We ran r2SCAN on a Ga atom (bonded to 4 O at 1.82 to 1.88 Å) in InGaZnO<sub>4</sub> (amorphous, low density, 5.53 g/cm³) (defect-free, quenched sample 4) (remark: such values missed their lab check; a learned potential made the glass) and found that its NQCC C_Q for Ga-71 is 25.4 MHz and its asymmetry parameter of the nuclear quadrupole interaction is 0.54.

When the gas-phase reaction MoF6 + Si(NH2)(OSiH3)3 → Mo(NHSi(OSiH3)3)F5 + HF (second reactant: a molecular model of an amino group on oxide; surface modeled: silicon oxynitride) is calculated with transition-state theory with Eckart tunneling on PBE0-D3(BJ)//ωB97X-D3(BJ) (remark: not checked against measurements), the log₁₀ of the second-order rate constant (cm³ molecule⁻¹ s⁻¹) in the infinite-pressure limit at 100 °C is -25.9, the log₁₀ of the second-order rate constant (cm³ molecule⁻¹ s⁻¹) in the infinite-pressure limit at 200 °C is -23.9, the log₁₀ of the second-order rate constant (cm³ molecule⁻¹ s⁻¹) in the infinite-pressure limit at 300 °C is -22.7 and the log₁₀ of the second-order rate constant (cm³ molecule⁻¹ s⁻¹) in the infinite-pressure limit at 400 °C is -21.8.

We ran r2SCAN-D4//ωB97X-D3(BJ) on the gas-phase dissociative electron attachment e⁻ + HfBr(NMe2)3 → HfBr(NMe2)2⁻ + NMe2 (remark: not checked against measurements) and found that its thermochemical onset at 0 K is 3.66 eV.

We ran r2SCAN ΔSCF on a substitutional Pt impurity at the Al site (PtAl) in aluminium nitride (AlN) (charge -3, atom: Al with 4 N at 1.88 to 1.99 Å and 1 Pt at 2.45 Å, 2.4 Å from the defect) (remark: such values missed their lab check, which had only other elements) and found that its Al 2p core-electron binding energy shift (ΔCEBE) relative to the pristine lattice is -1.77 eV, its initial-state Al 2p binding-energy shift with respect to the pristine crystal is -1.58 eV and its core-hole screening component of the aluminum 2p XPS chemical shift vs. the defect-free crystal is -0.19 eV.

We ran optB88-vdW//rev-vdW-DF2 on the reaction Al(CH2CHCH2)(N(CH3)2)2* → Al(N(CH3)2)2* + CH2CHCH2* on Al/Rh-terminated RhAl(110) (remark: the same calculation in rev-vdW-DF2 missed its lab check) and found that its energy barrier for the surface reaction from the adsorbed initial state is 0.82 eV and its energy of the activated complex relative to the reactant in the gas phase is -2.47 eV.

We ran harmonic transition-state theory on rev-vdW-DF2 on the reaction Mo(acac)* + H* → Mo* + Hacac* on Mo(110) (Hacac: acetylacetone (enol), acac: acetylacetonate) (remark: this method missed its lab check on barriers; the barrier may be far too high, as the path may not begin at the reactant's lowest pose; only an estimate, as no saddle converged) and found that its log10 k<sub>fwd</sub> (s⁻¹ per site, unit coverages) at 200 °C is -4.1, its log10 k<sub>fwd</sub> (s⁻¹ per site, unit coverages) at 300 °C is -1.2, its log10 k<sub>fwd</sub> (s⁻¹ per site, unit coverages) at 400 °C is 0.7 and its log10 of the reverse rate constant in s⁻¹ at 300 °C, per site at unit coverages is 9.3.

When an In atom (bonded to 5 O; 2.63 Å from the defect) at an O vacancy holding one H (charge -1; as H on metal; the missing O was bonded to 3 In and 1 Ga; nearest metals Ga at 1.3 Å, In at 1.7 Å, In at 2.6 Å, In at 2.6 Å and In at 3.7 Å) in amorphous In-Ga oxide (In:Ga = 3:1) is calculated with r2SCAN (remark: such values missed their lab check, which had only other elements; a learned potential made the glass; metals trap two of the electrons, and in HSE06 such forms are almost never as stable as charge +1), the ¹¹⁵In nuclear quadrupole coupling constant (C_Q) is -193 MHz and the asymmetry parameter of the nuclear quadrupole interaction is 0.69.

When an O atom (bonded to H and C, and to Al of the surface) of intact adsorbed EtOH on clean (110)-oriented NiAl surface (coverage 1.08 per nm²) is calculated with RPBE ΔSCF on r2SCAN+rVV10 geometries (remark: its lab check passed, but had no case like this), the O 1s core-level binding energy relative to E<sub>F</sub> (calibrated against one experimental peak) is 533.84 eV.

When O_i in amorphous In<sub>2</sub>O<sub>3</sub> (at a site where it rests at charge 0 as a peroxide ion, with O bonded to In at 2.16 Å, In at 2.22 Å, and O bonded to In at 2.11 Å, In at 2.33 Å, In at 2.53 Å) is calculated with HSE06 (remark: a learned potential made the glass; not checked against measurements, and a related check on crystals missed; one site in one model), the trap level E<sub>t</sub> − E<sub>v</sub> (0/2-) is 1.75 eV.

We ran RPBE//rev-vdW-DF2 on the reaction Ta(HN(CH3)2)(N(CH3)2)(NH)* → Ta(N(CH3)2)(NH)* + HN(CH3)2* on N-terminated ε-TaN(10-11) (remark: this method puts whole depositions too far uphill) and found that its reaction energy at infinite separation of the adsorbed species is -0.41 eV.

When the reaction Ti(CH3C(CH3)O)* → Ti* + CH3C(CH3)O* on Al-terminated γ-TiAl(110) is calculated with RPBE//rev-vdW-DF2 (remark: may include the slab's own magnetism), the energy barrier for the surface reaction from the adsorbed initial state is 1.63 eV.

We ran LAK on r2SCAN geometries on an O atom (bonded to 2 In and 1 Ga; 3.49 Å from the defect) at interstitial H (charge -1; as a hydroxyl; nearest metals In at 2.6 Å, Ga at 2.6 Å, In at 2.6 Å, Ga at 2.9 Å and Ga at 3.3 Å) in amorphous mixed oxide of indium, gallium and zinc in the atomic proportions 1:2:1 (remark: such values missed their lab check; a learned potential made the glass; metals trap two of the electrons, and in HSE06 such forms are almost never as stable as charge +1; includes a lasting rearrangement of the glass) and found that its C_Q (e²qQ/h) of ¹⁷O is 4.25 MHz.

We ran HSE06 (partly with r2SCAN force constants) + T-matrix and Boltzmann transport on a substitutional Na impurity at the Al site (NaAl) in B3 aluminum monophosphide (charge -2, no free-carrier scattering, 1e20 defects/cm³) (remark: the same calculation in r2SCAN missed its lab check on dopants that give free carriers; the defect's scattering is probably a little low) and found that its lattice thermal conductivity reduction at 300 K is 57 % and its Δ(1/κ) at 300 K is 12 m K/kW.

When a 4-atom Cu cluster on bare monoclinic ZrO2(-111) (lowest form found, unreacted with the surface) is calculated with r2SCAN+rVV10 (remark: this method missed its lab check), the island binding energy per atom with respect to well-separated adatoms (> 0 if bound) is 1.11 eV, the energy cost of splitting off one atom as an isolated adatom is 1.88 eV, the E<sub>f</sub>/atom, referenced to the bulk metal is 1.39 eV, the per-atom atomisation energy of the adsorbed cluster into gas-phase atoms, leaving the clean slab is 2.74 eV and the binding energy relative to separate adsorbed clusters of 2 and 2 atoms (positive if bound) is 1.10 eV.

We ran rev-vdW-DF2 on Ni-terminated δ-Ni<sub>2</sub>Si(100) with F substituted for one Si atom 3.1 Å below the surface (axes b < a < c) and found that its F height above the topmost atoms of the clean surface is -3.15 Å, its F offset from the lattice site is 0.12 Å, its distance from the fluorine atom to its nearest nickel neighbor is 2.22 Å, its QTAIM charge of F is -0.73 e and its maximum host-atom displacement is 0.19 Å.

When the band of the antisymmetric Hf-Cl stretch of Cl bonded to Hf (one mode per cell) at the reacting site before the step O-H* + O-HfCl3* → (O)2HfCl2* + HCl (earlier: HfCl4 binds at O-H and loses Cl as HCl) on amorphous SiO<sub>2</sub> surface with 4.1 OH groups per nm² (1.5 nm² cell) is calculated with PBEsol (remark: such values missed their lab check in r2SCAN+rVV10; one small patch, and a learned potential made the glass; less sure, as it couples to atoms that were held), the vibrational frequency in the harmonic approximation is 324 1/cm.

When interstitial H near the interface of amorphous HfO2 on amorphous In2O3 (1.7 Å into the amorphous In2O3 from interface 2, bonded to 1 O at charge +1, bonded to 2 In at charge -1, Fermi level at the VBM of amorphous In2O3, against H2 molecules) is calculated with r2SCAN (remark: one site in one model; not checked against measurements), the formation energy (q = +1) is -2.93 eV and the formation energy (q = -1) is 3.02 eV.

We ran r2SCAN + T-matrix and Boltzmann transport on a substitutional Sb impurity at the In site (SbIn) in indium monophosphide (InP) (charge +1, 1 unpaired electron, no free-carrier scattering, 1e20 defects/cm³) (remark: this method missed its lab check on dopants that give free carriers; the defect's scattering is probably a little low; leaves out scattering by the defect's spin or reorientation) and found that its phononic thermal conductivity k<sub>ph</sub> at 200 K is 27.6 W/(m K), its phononic thermal conductivity k<sub>ph</sub> at 400 K is 16.3 W/(m K) and its phononic thermal conductivity k<sub>ph</sub> at 600 K is 11.4 W/(m K).

When a Ga dangling bond (backed by two As and one O) near the interface of Al2O3 on cation-terminated In0.5Ga0.5As(001) (0.5 Å into the In0.5Ga0.5As from interface 1, the upper cation-terminated (001) face of In0.5Ga0.5As against Al2O3, total charge +1, reaction: Ga-H + H in a bond of the channel → bare Ga + H2) is calculated with HISS (remark: one path at one site in one model; the bonds that change differ from those named; the reactants have a lower arrangement; not checked against measurements), the reactant-state energy relative to the separated neutral dangling bond, H<sub>2</sub> gas molecule and hole at the top of the In<sub>0.5</sub>Ga<sub>0.5</sub>As valence band is -0.82 eV.

When O atoms randomly occupying interstitial sites in copper (Cu) (Fm-3m, #225) (5.8 per 100 lattice sites, atoms at rest, averaged over directions) is calculated with PBEsol + Kubo-Greenwood (remark: not checked against measurements), the residual resistivity ρ<sub>0</sub> is 38.7 μΩ-cm and the residual resistivity per unit defect concentration is 6.7 μΩ cm per % of sites.

When the reaction N-H* + MoO2(acac)2 → N-MoO2(acac)* + Hacac (MoO2(acac)2 = bis(acetylacetonato)dioxomolybdenum) at a full inhibitor layer of acetic acid (bound by AcOH + NH2* → C2H3O2* + NH3; 4.3 per nm²), less one molecule per cell, on amorphous Si3N4 with 4.3 NH2 and 4.3 NH per nm² (1.16 nm² cell) is calculated with r2SCAN+rVV10 (remark: one patch of a glass that a learned potential made; the slab has a lower form), the Bader partial charge on the reacting N atom in the transition-state structure is -1.99 e, the Bader partial charge on the reacting H atom in the transition-state structure is 0.58 e, the Bader partial charge on the reacting Mo atom in the transition-state structure is 2.71 e and the Bader partial charge on the reacting O atom in the transition-state structure is -1.23 e.

We ran r2SCAN on an O atom (bonded to 2 In and 1 Ga; 3.41 Å from the defect) at an O vacancy holding one H (charge +1; as H on metal; the missing O was bonded to 2 In and 1 Ga; nearest metals Ga at 1.6 Å, In at 2.1 Å, In at 2.9 Å, In at 3.1 Å and Ga at 3.2 Å) in amorphous In-Ga-Zn oxide (In:Ga:Zn = 4:2:3) (remark: not checked against measurements; a learned potential made the glass; without the cell's charged background, about 0.2 eV higher per unit of positive charge; with the core hole its sign may differ) and found that its O 1s XPS binding energy shift (initial-state approximation) referenced to the mean of all O sites in the defect-free film is -0.12 eV and its initial-state contribution to the O 1s binding energy shift, referenced to the same atom with no defect present is -0.24 eV.

We ran r2SCAN on a substitutional Mo impurity at the Nb site (MoNb) in niobium(III) nitride (NbN) (P-6m2, #187) and found that its partial charge on molybdenum from Bader analysis is 1.22 e, its local magnetic moment on Mo is 0.0 μ_B, its relaxation volume is -1.7 Å³, its shortest Mo-N interatomic distance is 2.21 Å and its shortest Mo-Nb interatomic distance is 2.87 Å.

When the reaction O-H* + MoO2Cl2 → O-MoO2Cl* + HCl at a full inhibitor layer of hexanethiol (bound by HexSH + OH* → C6H13S* + H2O; 4.5 per nm²) on OH-terminated amorphous Al<sub>2</sub>O<sub>3</sub> (7.2 OH nm⁻²) (1.11 nm² cell, gas at 10 Pa) is calculated with transition-state theory on HSE06-D3(BJ)//r2SCAN+rVV10 (remark: not checked against measurements; one patch of a glass that a learned potential made; the slab has a lower form; with estimated vibrations), the log10 of the forward rate constant from the adsorbed state (s⁻¹) at 400 °C is 0.5.